| compound | case | functional | remark | interatomic distance between bonded N and C atoms [Å] | min. N-Ga bond length (to surface) [Å] | max. N-Ga bond length (adsorbate-substrate) [Å] | height along the surface normal, measured from the adsorbate-free slab's topmost heavy atom [Å] |
|---|---|---|---|---|---|---|---|
| clean β-Ga2O3(010) surface | N atom (in C2H6N; bonded to 2 C, and to 2 Ga of the surface) of the adsorbed product of the step Hf(NMe2)4 → Hf(NMe2)3* + NMe2*, surface coverage 0.73 nm⁻² | r2SCAN+rVV10 | the surface is metastable, as it has a lower form; the product may have lower forms | 1.48 | 1.99 | 2.02 | 1.3 |